Calculated properties

SnMo2F8 (P-1) | r²SCAN | magnetic moment: 0.00 μB per atom
LiSr2SiB3O9 (P63/m) | DD-r²SCANH with spin-orbit coupling | excess of the smallest direct bandgap over the fundamental bandgap at the DD-r2SCANH level: 0.33 eV